Calculated properties

HSE06 hybrid DFT predicts that LuSF [Pnma] has a calculated least direct gap of 3.79 eV.
r2SCAN+rVV10 predicts that CuBr [Fm-3m] has a lowest optical vibration of 52 cm⁻¹, a highest vibration at Γ, with the longitudinal shift of 121 cm⁻¹ and a frequency of Cu in step with its own copies of 61 cm⁻¹.
PBEsol, quasi-harmonic to first order gives Lu3ThSn2C2 [P3m1] a mean linear thermal expansion at 300 K by PBEsol of 9.8 10⁻⁶/K, a mean linear thermal expansion from 300 to 1000 K by PBEsol of 10.3 10⁻⁶/K, a mean Grüneisen parameter at 300 K by PBEsol of 1.41 and a thermal pressure coefficient at 300 K by PBEsol of 2.56 MPa/K.
r2SCAN+rVV10 gives MoIn₂S₂ [P3m1] a net moment of 0.0 μB/atom.
r2SCAN meta-GGA predicts that RhLi₂Si [F-43m] has an energy of formation of -0.6 eV/atom.
G0W0@r2SCAN predicts that SrBON [P21/c] has a least direct gap by G0W0 from r2SCAN of 5.61 eV and an excess of the least direct gap over the band gap by G0W0 from r2SCAN of 0.00 eV.
r2SCAN+rVV10 gives BaCaF6 [P2/m] a calculated band gap of 0.9 eV.
a calculation of effective masses (r2SCAN on HSE06's structure, without spin-orbit coupling) predicts that TaSn₂GaO₆ [R3] has a hole mass in the lightest direction of 0.43 mₑ, a hole mass in the heaviest direction of 0.82 mₑ, a holes' distance to the next band at their edge of 1.86 eV, an electrons' least distance to the next band, among the states near their edge of 0.10 eV, a holes' least distance to the next band, among the states near their edge of 1.75 eV and a distance from the electrons' edge to the other spin's of 0.00 eV.